DFT results

* monoclinic MoOF3 (P21/c, monoclinic): r²SCAN bulk elastic modulus 19 GPa
* LiGaSe2 (Pna21): r²SCAN bulk elastic modulus 39 GPa
* monoclinic Ru2O5 (C2/c, monoclinic): r²SCAN bulk elastic modulus 170 GPa
* rhombohedral ordered Hf0.25Zr0.75N (R-3m, rhombohedral): PBEsol bulk elastic modulus 273 GPa